First-principles data

hexagonal Ca₃Ag [#187] / GGA-PBEsol (remark: doubtful) / Fermi-surface average of vF: 3.393 10⁵ m/s
tetragonal Ba₂LiCu [#123] / GGA-PBEsol (remark: doubtful) / Fermi-surface average of vF: 3.265 10⁵ m/s
TiCuZnCd [Pmmm] / r²SCAN (remark: doubtful) / Fermi-surface average of vF: 3.485 10⁵ m/s
tetragonal MgZr₂Zn [#123] / SG4 (remark: doubtful) / Fermi-surface average of vF: 3.564 10⁵ m/s
cubic Al₂ScZn [#216] / MS2 (remark: doubtful) / Fermi-surface average of vF: 6.426 10⁵ m/s
NiAs-type scandium monotelluride, +1.5% uniaxial strain along [11-20] / optB86b-vdW (remark: doubtful) / Fermi-surface average of vF: 2.715 10⁵ m/s
orthorhombic indium [#63] / sX-LDA (remark: doubtful) / Fermi-surface average of vF: 14.00 10⁵ m/s
orthorhombic GaAl₃ [#65] / DFT-LDA (remark: doubtful) / Fermi-surface average of vF: 11.94 10⁵ m/s
tetragonal AlGa₂Ge [#123] / WC (remark: doubtful) / Fermi-surface average of vF: 11.63 10⁵ m/s
orthorhombic NbW₃ [#71] / mBEEF (remark: doubtful) / Fermi-surface average of vF: 8.166 10⁵ m/s
hexagonal CaLa₃ [#187] / GGA-PBEsol (remark: doubtful) / Fermi-surface average of vF: 1.963 10⁵ m/s
MgAu2Sn [P4/mmm] / HISS (remark: doubtful) / Fermi-surface average of vF: 11.52 10⁵ m/s
MgZr2Ga [P4/mmm] / HSE (remark: doubtful) / Fermi-surface average of vF: 3.874 10⁵ m/s
Ag2InGa [P4/mmm], on the lattice of Mg2InGa / SG4 (remark: doubtful) / Fermi-surface average of vF: 10.14 10⁵ m/s
cubic TiTaWAl [#216] / DFT-LDA (remark: doubtful) / Fermi-surface average of vF: 2.147 10⁵ m/s
tetragonal CaMgAg [#107] / SCAN / Fermi-surface average of vF: 6.006 10⁵ m/s
NbRuMo2 [F-43m] / r²SCAN (remark: doubtful) / Fermi-surface average of vF: 3.443 10⁵ m/s
tetragonal ZrIr₂Li [#123], on the lattice of ZrIr2Zn / DFT-LDA (remark: doubtful) / Fermi-surface average of vF: 4.650 10⁵ m/s
trigonal AIS [#156] / OFR2 (remark: doubtful) / Fermi-surface average of vF: 2.537 10⁵ m/s
MoPt2 [I4/mmm] / GGA-PBEsol / Fermi-surface average of vF: 2.332 10⁵ m/s / direction-averaged ωp: 2.588 eV / bare in-plane plasma frequency ωp,ab: 2.787 eV / Drude plasma frequency for light polarized along c: 2.133 eV / direction-averaged resistivity scaling figure of merit (ρ0λ): 27.39 10⁻¹⁶ Ω m² / ρλ figure of merit for basal-plane transport: 25.00 10⁻¹⁶ Ω m²
AgMgSn [I4mm], on the lattice of AgInSn / r2SCAN+SOC (remark: doubtful) / Fermi-surface average of vF: 10.36 10⁵ m/s
IrCu3 [Pm-3m] / r²SCAN / Fermi-surface average of vF: 3.836 10⁵ m/s / direction-averaged ωp: 5.265 eV / direction-averaged resistivity scaling figure of merit (ρ0λ): 8.413 10⁻¹⁶ Ω m²
monoclinic MoAu [#11] / r²SCAN / Fermi-surface average of vF: 6.208 10⁵ m/s
tetragonal MgLa₂Y [#119] / r²SCAN / Fermi-surface average of vF: 2.535 10⁵ m/s / direction-averaged ωp: 2.844 eV / bare in-plane plasma frequency ωp,ab: 2.865 eV / Drude plasma frequency for light polarized along c: 2.802 eV / direction-averaged resistivity scaling figure of merit (ρ0λ): 18.82 10⁻¹⁶ Ω m² / ρλ figure of merit for basal-plane transport: 18.35 10⁻¹⁶ Ω m²
cubic ScZrRuZn [#216] / GGA-PBEsol (remark: doubtful) / Fermi-surface average of vF: 3.615 10⁵ m/s
tetragonal TaZr₂ [#139] / HSE (remark: doubtful) / Fermi-surface average of vF: 3.261 10⁵ m/s
tetragonal SnAuAgIn [#119] / GGA-PBEsol (remark: doubtful) / Fermi-surface average of vF: 9.683 10⁵ m/s
Hf2PdIr [Fm-3m], on the lattice of Hf2MnIr / r2SCAN+rVV10 (remark: doubtful) / Fermi-surface average of vF: 5.395 10⁵ m/s
hexagonal WCu₂ [#191], on the lattice of TiCu2 / rSCAN (remark: doubtful) / Fermi-surface average of vF: 2.845 10⁵ m/s
tetragonal Pt₂AgZn [#123] / r²SCAN (remark: doubtful) / Fermi-surface average of vF: 10.02 10⁵ m/s
tetragonal MgZr₂Ti [#123] / TPSS (remark: doubtful) / Fermi-surface average of vF: 2.628 10⁵ m/s
tetragonal Sc₂NiPd [#123] / WC / Fermi-surface average of vF: 5.617 10⁵ m/s